Computed values

Q: What does r²SCAN+U give for vanadium(II) chloride (No. 51)?
A: The calculated band gap is 2.31 eV.

Task: estimate the r²SCAN+U result for manganese(II) oxide (No. 220).
Answer: magnetic moment per atom 0.00 Bohr magnetons per atom

Task: estimate the r²SCAN+D4 result for ordered MoTe₁.₅S₀.₅ (No. 8) (NSP calculation).
Answer: density ρ 6.80 g/cm³ and total density of states (TDOS) at EF 0.213 per eV per atom

Q: What does DFT-r2SCAN give for o-zirconium ruthenium phosphide?
A: The density ρ is 8.10 g/cm³, the energy relative to the most stable decomposition products is -140 meV per atom, the cohesive energy (E_coh) is 6.34 eV/atom and the total density of states (TDOS) at EF is 0.60 per eV per atom.

Q: What does DFT-PBE give for strontium chloride (SrCl₃) (No. 166)?
A: The enthalpy of formation is -1.56 eV/atom.

Task: estimate the r²SCAN+U result for Rb₄Cr₂I₇Br₂ (No. 6) (remark: the magnetic order is undecided).
Answer: magnetic moment per atom 0.00 Bohr magnetons per atom

Q: What does DFT-r2SCAN give for potassium nickel arsenide (KNi₄As₃) (No. 123)?
A: The average volume per atom is 17.4 Å^3/atom.

Q: What does DFT-r2SCAN give for yttrium magnesium aluminum silicide (Y₃Mg₃Al₂Si) (No. 189)?
A: The average volume per atom is 23.1 Å^3/atom.

Task: estimate the DFT-PBE result for uranium ruthenium antimonide (URuSb) (No. 189).
Answer: maximum local moment m_max 1.96 Bohr magnetons, saturation magnetization 0.40 T, abs(P(EF)) 88 % and energy advantage of parallel spin alignment over the best alternative arrangement 49 meV per magnetic atom

Task: estimate the r²SCAN+rVV10 result for α-rubidium telluride (No. 62).
Answer: energy release (−ΔE) on reactive uptake of O₂ 4.22 eV per molecule and first-step gravimetric O₂ capacity 16.1 %

Task: estimate the PBE0 result for RaHfF6 (Fm-3m).
Answer: calculated Eg (direct) 9.63 eV, density ρ 4.18 g/cm³ and energy relative to the most stable decomposition products -23 meV per atom

Task: estimate the DFT-HSE06 result for silver tetrafluoroaurate (No. 140).
Answer: magnetic moment per atom 0.00 Bohr magnetons per atom